DFT results

Ba3Ca4 [I4/mmm, tetragonal], (001) face by r2SCAN => surface energy 0.31 J/m2
LiRhGeO4 [Imma, orthorhombic] by DD-r2SCANH with spin-orbit coupling => excess of the least direct gap over the band gap by DD-r2SCANH 0.11 eV
orthorhombic cadmium diphosphide by AMSET (on HSE06's bands) => mobility of electrons in the photodiode 84.9 cm²/(V s), mobility of holes in the photodiode 95.3 cm²/(V s)
B2 ScMg by r2SCAN => volume 23.3 Å³/atom
MnScGaS4 [Imma, orthorhombic] by r2SCAN => density 3.52 g/cm³, energy above competing phases 43 meV/atom, cohesive energy 4.49 eV/atom
BaCu2Al3 [Cmcm] by r2SCAN => net magnetic moment 0.00 μB/atom
pyrochlore Y2Ge2O7 [Fd-3m] by AMSET without the carriers' screening of phonons (r2SCAN's bands fitted to HSE06's, with spin-orbit coupling) => mobility of electrons at 900 K by AMSET 13 cm²/(V s), peak power factor with electrons at 900 K by AMSET 2.5 μW/(cm K²), Seebeck coefficient with 10¹⁹ electrons per cm³ at 900 K by AMSET -280 μV/K, peak figure of merit with electrons at 900 K for an assumed lattice 0.19, mobility of electrons at 900 K by AMSET along the second-best axis 13 cm²/(V s), rate at which polar phonons scatter electrons in the pure crystal at 900 K 363.8 per ps
CuMg4O2(AsO4)2 [P-1, triclinic] by r2SCAN+U => formation energy -2.17 eV/atom
Cu2ZnGeTe2S2 [P1, triclinic], temperature: 300 by Boltzmann equation in r2SCAN+rVV10 => mean lattice thermal conductivity at 300 K by the Boltzmann equation in r2SCAN 6.75 W/(m K), lattice thermal conductivity in its worst direction at 300 K by the Boltzmann equation in r2SCAN 6.55 W/(m K), ratio of the best direction's lattice thermal conductivity to the worst's at 300 K by the Boltzmann equation in r2SCAN 1.08, mean width of the phonons, as a share of their frequency, in r2SCAN with dispersion forces at 300 K 1.8 %, share of the lattice thermal conductivity that is tunnelling between modes at 300 K by the Boltzmann equation in r2SCAN 1.11 %
hexagonal perovskite barium nickelate by r2SCAN+U+rVV10 => shear modulus 33 GPa, Young's modulus 91 GPa
CdBeSe2 [I-42d], temperature: 300 by r2SCAN+rVV10 => lattice thermal conductivity in its best direction at 300 K by the Boltzmann equation in r2SCAN 7.90 W/(m K), mean lattice thermal conductivity with one isotope of each element at 300 K by the Boltzmann equation in r2SCAN 7.61 W/(m K), share of the heat-carrying phonons' scattering that is by four-phonon collisions at 300 K by the Boltzmann equation in r2SCAN 11.2 %, free path beyond which half of the heat is carried at 300 K by the Boltzmann equation in r2SCAN 163.5 nm, lattice thermal conductivity along a at 300 K by the Boltzmann equation in r2SCAN 7.90 W/(m K), lattice thermal conductivity along b at 300 K by the Boltzmann equation in r2SCAN 7.90 W/(m K)
NaSc2S3 [P6_3/mmc, hexagonal] by r2SCAN => density 3.00 g/cm³, energy above competing phases 16 meV/atom, cohesive energy 5.03 eV/atom, states at Fermi level 0.28 per eV per atom
ScOsSi [P-62m, hexagonal], spin-restricted by r2SCAN => formation energy -0.88 eV/atom
Sc6CoRu5 [Immm, orthorhombic] by r2SCAN => density 7.12 g/cm³, energy above competing phases 6 meV/atom, cohesive energy 5.55 eV/atom, states at Fermi level 0.64 per eV per atom
Tc2PdPt8 [C2/m] by r2SCAN => formation energy -0.14 eV/atom
ScSn2 [Cmcm, orthorhombic] by r2SCAN => volume 23.6 Å³/atom
Sn5Se4 [P2_1/c, monoclinic] by r2SCAN+rVV10 => density 5.82 g/cm³, energy above competing phases 97 meV/atom, cohesive energy 3.45 eV/atom
fluor-topaz (Al2SiO4F2) by r2SCAN => lattice thermal conductivity along a at 300 K by the Boltzmann equation in r2SCAN 26.52 W/(m K), lattice thermal conductivity along b at 300 K by the Boltzmann equation in r2SCAN 22.86 W/(m K), lattice thermal conductivity along c at 300 K by the Boltzmann equation in r2SCAN 25.45 W/(m K), free path beyond which half of the heat is carried at 300 K by the Boltzmann equation in r2SCAN 90.2 nm, mean lattice thermal conductivity with one isotope of each element at 300 K by the Boltzmann equation in r2SCAN 25.07 W/(m K), share of the heat-carrying phonons' scattering that is by four-phonon collisions at 300 K by the Boltzmann equation in r2SCAN 2.4 %; vs measured: thermal conductivity 23.4 W/(m K) (topaz, 273 K, natural mineral), thermal conductivity 17.7 W/(m K) (topaz, along c)
fluorite cadmium fluoride [Fm-3m, cubic], (111) face by r2SCAN => ionization energy 8.60 eV; vs measured: CdF2 (Fm-3m): ionisation energy 11.7 eV (photoemission threshold, UPS)
CaMgHg [Pnma] by r2SCAN => formation energy -0.45 eV/atom
MgSb2Te4 [R-3m, rhombohedral] by r2SCAN+rVV10 => lattice thermal conductivity in its best direction at 300 K by the Boltzmann equation in r2SCAN 1.91 W/(m K)
thortveitite-type calcium pyroarsenate by HSE06 => calculated band gap 5.75 eV
HfTaN [P4/nmm, tetragonal] by Eliashberg theory (on r2SCAN's linear response, with PBEsol's spin-orbit correction) => coherence length without defects in r2SCAN, with any correction for spin-orbit coupling 107 nm, product of λ and the phonons' mean square energy in r2SCAN, with any correction for spin-orbit coupling 577 meV², logarithmic mean energy of the phonons that couple in r2SCAN, with any correction for spin-orbit coupling 18.9 meV
ZnZrNb2O8 [P2, monoclinic] by HSE06 => net magnetic moment 0.00 μB/atom
HfTi4N4 [C2/m, monoclinic], (31-2) face by r2SCAN => surface energy 1.62 J/m2
NiAsO3 [P2_1/c, monoclinic], temperature: 300 by r2SCAN+U (remark: without scattering by spins) => lattice thermal conductivity in its best direction at 300 K by the Boltzmann equation in r2SCAN+U 1.35 W/(m K), mean lattice thermal conductivity with one isotope of each element at 300 K by the Boltzmann equation in r2SCAN+U 1.11 W/(m K), lattice thermal conductivity along a at 300 K by the Boltzmann equation in r2SCAN+U 1.16 W/(m K), lattice thermal conductivity along b at 300 K by the Boltzmann equation in r2SCAN+U 0.84 W/(m K), lattice thermal conductivity along c at 300 K by the Boltzmann equation in r2SCAN+U 1.35 W/(m K)
Hf4C3O [Cmmm, orthorhombic] by the Boltzmann equation for a metal (on r2SCAN's electron-phonon coupling, with PBEsol's spin-orbit correction) => mean free path of electrons at 300 K in r2SCAN, with any correction for spin-orbit coupling 9.9 nm, phonon-limited resistivity at 300 K 15.79 μΩ cm, resistivity at 300 K of a square wire 8 nm wide in r2SCAN, with any correction for spin-orbit coupling 22.8 μΩ cm, Drude lifetime of the electrons at 300 K in r2SCAN, with any correction for spin-orbit coupling 11.5 fs, ratio of the highest to the lowest resistivity by direction in r2SCAN, with any correction for spin-orbit coupling 1.32, phonon-limited resistivity at 300 K along the best direction in r2SCAN, with any correction for spin-orbit coupling 14.14 μΩ cm
La2Be2O5 [C2/c] by r2SCAN => bulk modulus 153 GPa
LiGdSn2 [P4/mmm, tetragonal] by r2SCAN => density 6.96 g/cm³, energy above competing phases 6 meV/atom, cohesive energy 3.60 eV/atom, states at Fermi level 0.39 per eV per atom
RaSr3Ti4O12 [P4/mmm, tetragonal] by r2SCANh, of the electrons alone, at long wavelengths => birefringence 0.002, refractive index 2.313
NdNiPt2Si [P4mm, tetragonal], (110) face, spin-restricted by r2SCAN => surface energy 1.59 J/m2
Mg2HgCdS4 [I-42m, tetragonal] by r2SCAN+rVV10 => density 4.28 g/cm³, energy above competing phases 43 meV/atom, cohesive energy 3.30 eV/atom